Formula & Case & Functional & Remark & Result \\
\hline
non-crystalline HfO2 with 6.7 OH nm⁻², on which O-H* + WF6 → O-WF5* + HF has taken place & H2 adsorbed, simulation cell cross-section 1.19 nm² & r2SCAN+rVV10 & one patch of a glass that a learned potential made; the precursor's own reaction is doubtful & shift in the slab cell's dipole moment caused by adsorption (positive end towards vacuum counted as positive) 0.04 e Å; adsorption-energy ZPE correction 0.08 eV; harmonic adsorption entropy at 250 °C and 1 bar -86 J/(mol K) \\
bare TiN(100) & reaction [C4H9S]* + InMe3 → Me* + [C4H9S]InMe2 (InMe3 = trimethylindium) at a full inhibitor layer of butanethiol (bound by BuSH → C4H9S* + ½ H2; 5.6 per nm²), less one molecule per cell,, 1.78 nm² cell & optB88-vdW//r2SCAN+rVV10 & not checked against measurements; in the adsorbed product the ligand only bridges to the surface; the reference layer relaxed to a lower form & reaction energy before product desorption, relative to the separated reactants -0.10 eV \\
clean Cu(111) surface & reaction [C8H17O3P]H* + HfCp(NMe2)3 → [C8H17O3P]Hf(C5H5)(NMe2)2* + HNMe2 (HfCp(NMe2)3 = (cyclopentadienyl)tris(dimethylamido)hafnium) at a full inhibitor layer of octylphosphonic acid (bound by OctPO3H2 → PC8H18O3* + ½ H2; 5.4 per nm²), in-plane cell area 1.48 nm², pressure of the gas 10 Pa & transition-state theory on r2SCAN+rVV10 & not checked against measurements; from a constrained structure, not a true saddle; with estimated vibrations & log10(ν / s⁻¹) of the reaction out of the adsorbed state at 250 °C 12.7; lg(k/s⁻¹) for the reaction starting from the adsorbed state, 250 °C -89.1 \\
clean W(110) surface & reaction MoO2Cl2 → MoO2Cl2* (between the inhibitors) at a full inhibitor layer of ethanol (bound by EtOH → C2H5O* + ½ H2; 6.7 per nm²), less one molecule per cell,, simulation cell cross-section 1.48 nm² & r2SCAN+rVV10 & not checked against measurements; the inhibitors move aside, over an unknown barrier; the reference layer relaxed to a lower form; the top may be a constrained point on the way into the layer & transition-state energy referenced to the reactants at infinite separation -0.64 eV \\
clean Ru(0001) surface & RuO4 adsorbed on a full inhibitor layer of 1-octanethiol (bound by OctSH → C8H17S* + ½ H2; 5.7 per nm²), less one molecule per cell,, simulation cell cross-section 1.57 nm² & transition-state theory on r2SCAN+rVV10 & not checked against measurements; the reference layer relaxed to a lower form; with estimated vibrations & activation energy of non-dissociative desorption at 250 °C (Arrhenius) 4.18 eV; base-10 logarithm of the Arrhenius A factor for non-dissociative desorption in s⁻¹ at 250 °C 17.7; log10 of the rate constant for non-dissociative desorption in s⁻¹ at 150 °C -32.1; log10 of the rate constant for non-dissociative desorption in s⁻¹ at 250 °C -22.5; log10 of the rate constant for non-dissociative desorption in s⁻¹ at 350 °C -16.1 \\
α-cristobalite SiO2(101) at a coverage of 4.9 Cl nm⁻² & reaction Cl* + Hf(MeCp)2Me(OMe) → OMe* + Hf(MeCp)2MeCl (Hf(MeCp)2Me(OMe) = methoxo(methyl)bis(methylcyclopentadienyl)hafnium), simulation cell cross-section 1.63 nm² & rev-vdW-DF2//r2SCAN+rVV10 & not checked against measurements & reaction energy before product desorption, relative to the separated reactants -1.06 eV; E(separated products) − E(separated reactants) -0.69 eV; byproduct desorption energy, E_des 0.38 eV \\
clean Rh(111) surface & reaction [C4H9S]* + Hf(NMe2)4 → NMe2* + [C4H9S]Hf(NMe2)3 (Hf(NMe2)4 = tetrakis(dimethylamido)hafnium) at a full inhibitor layer of butanethiol (bound by BuSH → C4H9S* + ½ H2; 7.0 per nm²), less one molecule per cell,, in-plane cell area 0.99 nm², pressure of the gas 10 Pa & transition-state theory on r2SCAN+rVV10 & not checked against measurements; a surface atom is drawn up, over an unknown barrier; an inhibitor lifts off the surface, over an unknown barrier; from a constrained structure, not a true saddle; r2SCAN+rVV10's magnetism here may be an artefact; the final products' energy is unknown; the reference layer relaxed to a lower form; with estimated vibrations & log10 of the net rate per site in s⁻¹ at 150 °C, ignoring competing reactions -44.1; log10 of the net rate per site in s⁻¹ at 250 °C, ignoring competing reactions -37.0; log10 of the net rate per site in s⁻¹ at 350 °C, ignoring competing reactions -32.1 \\